Calculated properties

compound & space group & system & functional & remark & result \\
\hline
Ta$_{4}$CN & C2/m, #12 & - & RPBE & - & energy of hydrogen adsorption with the revised Perdew–Burke–Ernzerhof (RPBE) functional -0.94 eV; OH adsorption energy using the revised PBE functional of Hammer, Hansen and Nørskov -1.322 eV; energy of adsorption of H minus that of OH using the Hammer–Hansen–Nørskov revised PBE (RPBE) functional 0.39 eV \\
AgGa$_{2}$ & P4/mmm, #123 & (001) surface & RPBE & relaxed again to a volume 12% larger than its try's & energy of hydrogen adsorption with the revised Perdew–Burke–Ernzerhof (RPBE) functional 0.26 eV; OH adsorption energy using the revised PBE functional of Hammer, Hansen and Nørskov 0.03 eV; energy of adsorption of H minus that of OH using the Hammer–Hansen–Nørskov revised PBE (RPBE) functional 0.23 eV \\
Ni$_{2}$TiO$_{4}$ & Fd-3m, #227 & (100) surface & RPBE & - & energy of hydrogen adsorption with the revised Perdew–Burke–Ernzerhof (RPBE) functional -0.50 eV; OOH adsorption energy using the revised PBE functional of Hammer, Hansen and Nørskov 3.609 eV; energy of adsorption of H minus that of OOH using the Hammer–Hansen–Nørskov revised PBE (RPBE) functional -4.11 eV \\
Fe$_{2}$Co$_{2}$Ge & R-3m, #166 & (01-15) surface & RPBE & - & energy of hydrogen adsorption with the revised Perdew–Burke–Ernzerhof (RPBE) functional -0.51 eV; energy of nitrogen adsorption with the revised Perdew–Burke–Ernzerhof (RPBE) functional -0.55 eV; difference in energy of adsorption (H minus N) at the GGA-RPBE level 0.041 eV \\
Ba$_{2}$Rh$_{2}$In & C2/c, #15 & (11-1) surface & RPBE & relaxed again to a volume 8% larger than its try's & energy of hydrogen adsorption with the revised Perdew–Burke–Ernzerhof (RPBE) functional -0.66 eV; OH adsorption energy using the revised PBE functional of Hammer, Hansen and Nørskov -1.37 eV; energy of adsorption of H minus that of OH using the Hammer–Hansen–Nørskov revised PBE (RPBE) functional 0.71 eV \\
WMo$_{8}$ & I4/mmm, #139 & slab: large & RPBE & - & energy of hydrogen adsorption with the revised Perdew–Burke–Ernzerhof (RPBE) functional -0.62 eV; CO adsorption energy using the revised PBE functional of Hammer, Hansen and Nørskov -1.53 eV; energy of adsorption of H minus that of CO using the Hammer–Hansen–Nørskov revised PBE (RPBE) functional 0.91 eV \\
TmNi4As2 & P42/mnm & (221) surface & RPBE & - & energy of hydrogen adsorption with the revised Perdew–Burke–Ernzerhof (RPBE) functional -0.54 eV; energy of nitrogen adsorption with the revised Perdew–Burke–Ernzerhof (RPBE) functional 0.23 eV; difference in energy of adsorption (H minus N) at the GGA-RPBE level -0.76 eV \\
Nb & Im-3m & (110) surface, slab: large & RPBE & - & energy of hydrogen adsorption with the revised Perdew–Burke–Ernzerhof (RPBE) functional -0.78 eV; energy of sulfur adsorption with the revised Perdew–Burke–Ernzerhof (RPBE) functional -2.89 eV; difference in energy of adsorption (H minus S) at the GGA-RPBE level 2.11 eV \\